Calculations on ZrMnAl (Imma) with DFT-r2SCAN yield a ΔHf of -0.42 eV per atom. With r²SCAN+U, we obtain for Ti2TaO6 (C2/m) a bulk modulus B of 246 GPa. With DFT-r2SCAN, we obtain for a neutral Ni vacancy defect in NiPd3Si4 (P21/m) a vacancy-induced change in total magnetic moment of 0.00 Bohr magnetons. Calculations on Ti17Ir18Sn (P4/mmm) with DFT-PBEsol yield a crystal density of 13.78 g cm⁻³, an energy relative to the most stable decomposition products of 15 meV per atom and a density of states at the Fermi energy of 0.76 per eV per atom. With a fit to the RPA's screening (on r²SCAN's bands), we obtain for BaMg2Sb2 (P-3m1) a range-separation parameter μ of 1.11 Å⁻¹. With DFT-HSE06, we obtain for CsSe4S5 (P-1) a theoretical band gap Eg of 1.29 eV. With DFT-r2SCAN, we obtain for the (11-21) face of Al2TeO6 (P-31m) a γ_surf of 1.85 J m⁻². With r²SCAN+rVV10, we obtain for LiGe10MoTe8Se4 (P3m1) a crystal density of 5.96 g cm⁻³, an energy relative to the most stable decomposition products of 109 meV per atom and a cohesive energy of the solid of 3.45 eV per atom. With DFT-PBEsol, we obtain for the (311) face of Ta2Os5GeB2 (P4/mbm) a γ_surf of 3.04 J m⁻². With DFT-HSE06, we obtain for YAuO2 (R-3m) a theoretical minimum direct energy gap of 3.60 eV, a theoretical energy gap including spin-orbit interaction of 3.32 eV and a crystal density of 8.01 g cm⁻³. With DFT-r2SCAN, we obtain for the (010) face of Na2Zn3O4 (C2/c) a γ_surf of 0.74 J m⁻². With r²SCAN+rVV10, we obtain for CeNi3 (Pm-3m) a crystal density of 9.39 g cm⁻³, a cohesive energy of the solid of 4.95 eV per atom and a density of states at the Fermi energy of 0.523 per eV per atom.